[LDA] ordered ScSb0.2P0.8 (Immm), at the lattice parameters of Y5SbP4: electronic DOS in a window of about ±0.2 eV centered on the Fermi energy = 0.167 states/eV per atom
[PET-OMAD-S (machine-learned potential)] KAlSi (P63/mmc): frequency of the lowest Γ-point optical mode (negative values denote imaginary frequencies) = 70.98 cm-1
[BLYP] YGaAl2N4 (Pmm2): average ε∞ = 5.644, n_avg (long-wavelength limit, mean over directions) = 2.376
[DD-RSH-CAM] LiSO3F (C2/m), -0.75% biaxial strain in the (001) plane: calculated bandgap energy = 12.1 eV
[HSE06] Nb4ZnGaC2 (P-6m2): electronic DOS in a window of about ±0.2 eV centered on the Fermi energy = 0.317 states/eV per atom
[mBEEF] VTa2NbC4 (P4/mmm): heat of formation = -0.5 eV atom⁻¹
[MACE-MPA-0 (machine-learned potential)] TaMo3N4 (P-3m1): frequency of the lowest Γ-point optical mode (negative values denote imaginary frequencies) = 91.28 cm-1
[AK13] SiO2 (P6322), [11-20]–[1-100] shear strain: +3.38%: n_avg (long-wavelength limit, mean over directions) = 1.422; vs observed: unstrained SiO2 (quartz, P3121): refractive index = 1.553 (at 589.3 nm, 293 K)
[PBEsol] alpha-rhombohedral B, under biaxial strain of -1.2% in the (0001) plane: total (electronic + ionic) dielectric constant = 10; vs observed: unstrained B (β-rhombohedral, R-3m): static permittivity = 11.55 (DC)
[PBEsol] Ti2Nb2C3 (I4/mmm) (remark: without LO-TO splitting): highest phonon wavenumber at q = 0 (without LO–TO splitting) = 762 cm-1
[HSE06+D3(BJ)] HfZr2S2Se4 (P3m1), at a pressure of 6 GPa: average volume per atom = 21 Å^3/atom
[rev-vdW-DF2] Ir3Zn (P4/mmm): frequency of the lowest Γ-point optical mode (negative values denote imaginary frequencies) = 100.4 cm-1
[r2SCAN+D3(BJ)] VSSe (P3m1), at the lattice parameters of HfSSe (remark: without LO-TO splitting): highest phonon wavenumber at q = 0 (without LO–TO splitting) = 319 cm-1
[SevenNet-0 (machine-learned potential)] Rb2SeI4 (I4/mmm): Hill-averaged shear modulus GH = 3.10 GPa, Young's modulus (Voigt–Reuss–Hill average) = 8.11 GPa, single-crystal elastic constant C11 = 10.26 GPa, single-crystal elastic constant C12 = 5.29 GPa, single-crystal elastic constant C13 = 5.57 GPa, single-crystal elastic constant C33 = 10.87 GPa
[optB88-vdW] NbIrPb (F-43m): frequency of the lowest Γ-point optical mode (negative values denote imaginary frequencies) = 152.3 cm-1
[HSE06] Hf2TaAu (P4/mmm) (remark: doubtful: it relaxed to a cell whose proportions differ from the given one's by over 8%): average volume per atom = 20 Å^3/atom